InGaAl3N5 [Imm2, orthorhombic], neutral Ga antisite on the In site, 50-atom supercell, referenced to the pure elements
functional: PET-OMat-S+D3(BJ) (machine-learned potential)
formation energy: -1.29 eV